Computed values

monoclinic Fe₂Nb₂O₇ (No. 12) by r2SCAN => V/N 13.4 Å³/atom
rhombohedral Pt₃Cu₂ (No. 166) by PBEsol => bulk modulus B0 241 GPa